Calculated properties

HISS predicts that triclinic Cu₄FePt₃ [P-1, no. 2] has a D(E) averaged from about 0.4 eV below to about 0.4 eV above EF of 0.255 states/eV per atom, a spin polarization P close to the Fermi level of -11.38 % and a largest atomic spin magnetic moment of 3.425 Bohr magnetons.
r²SCAN+SOC predicts that the Au(Ag) defect (14-fold site) in hexagonal Ag₄Zn₃ [P6/mmm, no. 191] (Au doping level: 6.25%) (remark: doubtful: the cells may differ in a second way, such as a distortion that only some of them made, so their differences needn't come from the stated change) has a D(E) averaged from about 0.4 eV below to about 0.4 eV above EF of 0.297 states/eV per atom.
DFT-r2SCAN predicts that the Ru(Fe) defect (site 2 of 2) in 6H-BaFeO₃ [P6₃/mmc, no. 194] (on 1 of 6 sublattice sites) has a D(E) averaged from about 0.4 eV below to about 0.4 eV above EF of 0.224 states/eV per atom, a spin polarization P close to the Fermi level of -86.73 %, a net spin magnetic moment per cell of 20 Bohr magnetons and a largest atomic spin magnetic moment of 3.836 Bohr magnetons.
DFT-PBEsol predicts that the neutral Sc(Co) defect in orthorhombic Co₂Sc₅Te [Fmmm, no. 69] (32 atoms per supercell) has a D(E) averaged from about 0.4 eV below to about 0.4 eV above EF of 1.026 states/eV per atom.
DFT-r2SCAN gives monoclinic Co₆CuTi₅ [C2/m, no. 12] a D(E) averaged from about 0.4 eV below to about 0.4 eV above EF of 0.845 states/eV per atom.
DFT-r2SCAN predicts that the neutral Geᵢ defect in orthorhombic CaCuGe₂SiSr [Fmmm, no. 69] (24 atoms per supercell) has a D(E) averaged from about 0.4 eV below to about 0.4 eV above EF of 0.248 states/eV per atom.
rev-vdW-DF2 predicts that tetragonal Ba₂Ge₂RhRu [P-4m2, no. 115] has a D(E) averaged from about 0.4 eV below to about 0.4 eV above EF of 0.571 states/eV per atom.
DFT (LDA) predicts that the P(Ge) defect (next to 2 Ge and 2 Sn) in monoclinic ordered Sn₀.₅Ge₀.₅ [Cm, no. 8] (on 1 of 18 sublattice sites) has a D(E) averaged from about 0.4 eV below to about 0.4 eV above EF of 0.139 states/eV per atom.
r²SCAN+SOC predicts that In substituting for Sc in ScZrS [P4/nmm] (1 in 8) has a D(E) averaged from about 0.4 eV below to about 0.4 eV above EF of 0.706 states/eV per atom.
MS-PBEl gives the neutral Hf(Al) defect (site 2 of 4) in monoclinic Al₈HfSc₃ [Cm, no. 8] (36 atoms per supercell) a D(E) averaged from about 0.4 eV below to about 0.4 eV above EF of 0.550 states/eV per atom.
rMS-RPBEl gives the neutral V(Ti) defect (site 1 of 2) in rhombohedral InS₆Ti₃ [R-3, no. 148] (40 atoms per supercell) (remark: doubtful) a D(E) averaged from about 0.4 eV below to about 0.4 eV above EF of 0.244 states/eV per atom.
DFT-r2SCAN gives the C(N) defect (site 2 of 2) in trigonal NTaW [P31m, no. 157] (on 1 of 9 sublattice sites) a D(E) averaged from about 0.4 eV below to about 0.4 eV above EF of 0.456 states/eV per atom.
DFT (LDA) predicts that the Re(Ti) defect in cubic PtTi₃ [Pm-3n, no. 223] (on 1 of 24 sublattice sites) has a D(E) averaged from about 0.4 eV below to about 0.4 eV above EF of 1.151 states/eV per atom.
DFT-r2SCAN gives the Au(Cu) defect in trigonal Cu₂Pt₇ [P-31m, no. 162] (on 1 of 6 sublattice sites) a D(E) averaged from about 0.4 eV below to about 0.4 eV above EF of 1.039 states/eV per atom.
WC gives the Au(Pd) defect in orthorhombic PdScY [Pnma, no. 62] (on 1 of 8 sublattice sites) a D(E) averaged from about 0.4 eV below to about 0.4 eV above EF of 1.077 states/eV per atom.
DFT-r2SCAN predicts that the Bi(Sb) defect in monoclinic CoMg₂RhSb₂ [C2/c, no. 15] (on 1 of 8 sublattice sites) has a D(E) averaged from about 0.4 eV below to about 0.4 eV above EF of 0.455 states/eV per atom, a spin polarization P close to the Fermi level of 1.65 %, a net spin magnetic moment per cell of 5.004 Bohr magnetons and a largest atomic spin magnetic moment of 1.298 Bohr magnetons.